Within r²SCAN, NbSc₂B₆ [P6/mmm, #191] (remark: without LO-TO splitting) is found to have a top zone-centre optical mode of 828 1/cm. Within LDA, B₄PBiSb₂ [R3m, #160] (remark: without LO-TO splitting) is found to have a top zone-centre optical mode of 750 1/cm. Within r²SCAN, Al₂B₄As₃Sb₃ [P3m1, #156] (remark: without LO-TO splitting) is found to have a top zone-centre optical mode of 650 1/cm. In₄AuAgCa₆ [I4/mmm, #139] was studied in HSE (remark: without LO-TO splitting), where its top zone-centre optical mode equals 193 1/cm. Within r²SCAN, TiNb2Rh3 [P4/mmm] (remark: without LO-TO splitting) is found to have a top zone-centre optical mode of 287 1/cm. Within r²SCAN, Y₃SbSe₂ [Immm, #71] (on the lattice of Y3SbTe2) (remark: without LO-TO splitting) is found to have a top zone-centre optical mode of 179 1/cm. Within r²SCAN, Sc4TiVNi6 [C2/m] (at 10 GPa) (remark: without LO-TO splitting) is found to have a top zone-centre optical mode of 310 1/cm. Co₂WB₄ [Immm, #71] was studied in PET-OMat-S (machine-learned potential) (remark: without LO-TO splitting), where its top zone-centre optical mode equals 803 1/cm. AlB₄N₅ [I-4m2, #119] was studied in SevenNet-l3i5 (machine-learned potential) (remark: without LO-TO splitting), where its top zone-centre optical mode equals 1071 1/cm. GaBP2 [R3m] was studied in rev-vdW-DF2 (remark: without LO-TO splitting), where its top zone-centre optical mode equals 710 1/cm. Within GGA-PBEsol, CuTiZr₂ [P4/mmm, #123] (+3% biaxial strain in the (100) plane) (remark: without LO-TO splitting) is found to have a top zone-centre optical mode of 216 1/cm. Within WC, InScS₂ [R-3m, #166] (remark: without LO-TO splitting) is found to have a top zone-centre optical mode of 317 1/cm.